Computed values

Compound, Symmetry, System, Theory, Remark, Result
c-boron monoarsenide, -, "substitutional Be on the B site (Be_B), charge -1", r²SCAN, such values missed their lab check; one k-point can split like atoms by about 0.3 eV, "mean initial-state As 3d binding energy shift of 4 atoms at 2.1 Å from the defect centre, relative to the pristine crystal -1.08 eV"
zinc-blende GaAs, F-43m, "Ga on As's site next to Zn on Ga's site, charge -1", r²SCAN, such values missed their lab check; one k-point can split like atoms by about 0.3 eV, "mean initial-state As 3d binding energy shift of 3 atoms at 3.0 Å from the defect centre, relative to the pristine crystal -0.33 eV; As 3d XPS binding energy shift from the pristine host (initial-state approximation, one atom 4.3 Å away from the defect center) -0.30 eV; mean initial-state As 3d binding energy shift of 3 atoms at 5.1 Å from the defect centre, relative to the pristine crystal -0.23 eV"